Computed values

Within r2SCAN+rVV10, a surface N atom (bonded to 2 H and 2 Hf, and to Hf of the adsorbate; donating an H bond to Cl; 0.1 Å above the adsorbate-free surface's top heavy atom) beside intact adsorbed HfCl4 on amine-functionalized monoclinic HfO2(001) bearing 3.8 bridging NH2 and 3.8 bridging OH groups per square nanometer (coverage 0.95 per nm²) (remark: the surface is metastable, as it has a lower form) is found to have a d_N-H of 1.02 angstrom, a min. N-Hf bond distance of 2.33 angstrom, a longest N–Hf bond length of 2.39 angstrom, a substrate–adsorbate bond distance d(N–Hf) of 2.59 angstrom and a d(H···Cl) of the donated H-bond of 2.47 angstrom.
A surface N atom (bonded to H and Si, and to O of the adsorbate; 0.1 Å below the adsorbate-free surface's top heavy atom) beside reacted O2 (split into O (on N) and O (on Si)) on amorphous Si3N4 surface with F and NH densities of 4.3 and 4.3 nm⁻², respectively (coverage 0.86 per nm²) was studied in r2SCAN+rVV10 (remark: one small patch, and a learned potential made the glass; the surface is metastable, as it has a lower form; other products may be lower), where its d_N-H equals 1.02 angstrom, its d_N-Si equals 1.74 angstrom and its substrate–adsorbate bond distance d(N–O) equals 1.33 angstrom.
An N atom (in H3N2; bonded to 2 H and N, and to Ti of the surface) of the adsorbed product of the step N2H4 → NHNH2* + H* (N2H4 dissociates at a bond to H) on clean TiN(100) surface (coverage 0.86 per nm²) was studied in r2SCAN+rVV10 (remark: the program warned about the relaxation's electronic state; the product may have lower forms), where its d_N-H equals 1.02 angstrom, its bond distance R(N–N) equals 1.45 angstrom, its length of the N-Ti bond to the substrate equals 2.32 angstrom and its z − z(top heavy atom of the adsorbate-free surface) equals 2.1 angstrom.
An N atom (bonded to 2 H and C, and to Al of the surface) of intact adsorbed EtNH2 on amorphous Al2O3 with 7.2 OH per nm² (coverage 0.90 per nm²) was studied in r2SCAN+rVV10 (remark: one small patch, and a learned potential made the glass; the surface is metastable, as it has a lower form), where its d_N-H equals 1.02 angstrom, its d_N-C equals 1.49 angstrom, its length of the N-Al bond to the substrate equals 2.03 angstrom and its z − z(top heavy atom of the adsorbate-free surface) equals 0.0 angstrom.
An N atom (in a molecule with no bond to the surface; bonded to H, N and C; accepting an H bond from O, donating an H bond to O) of intact adsorbed MeNHNH2 on (101)-oriented α-cristobalite SiO2 with a single-silanol surface concentration of 4.9 × 10¹⁴ cm⁻² (coverage 0.61 per nm²) was studied in r2SCAN+rVV10, where its d_N-H equals 1.02 angstrom, its bond distance R(N–N) equals 1.43 angstrom, its d_N-C equals 1.46 angstrom, its H···A hydrogen-bond length (accepted from O) equals 1.69 angstrom, its d(H···O) of the donated H-bond equals 2.05 angstrom and its z − z(top heavy atom of the adsorbate-free surface) equals 1.2 angstrom.
Within r2SCAN+rVV10, an N atom (in NH2; bonded to 2 H, and to 2 Zn of the surface) of the adsorbed product of the step OH* + NH3 → NH2* + H2O on hydroxylated wurtzite ZnO(0001), with 5.6 bridging OH per nm² (coverage 0.92 per nm²) (remark: the slab has an unscreened polarization field; the product may have lower forms) is found to have a d_N-H of 1.02 angstrom, a shortest N–Zn_surf bond distance of 2.03 angstrom, a d_max(N–Zn_surf) of 2.08 angstrom and a z − z(top heavy atom of the adsorbate-free surface) of 0.3 angstrom.